First-principles data

According to RPBE, HfTa$_{3}$WC$_{5}$ (space group Imm2, orthorhombic) (remark: doubtful: it includes the strain energy of another functional's geometry) has a formation energy referenced to the Immm phases of Ta$_{4}$WC$_{5}$ and Hf$_{4}$WC$_{5}$ of -10.21 meV/atom.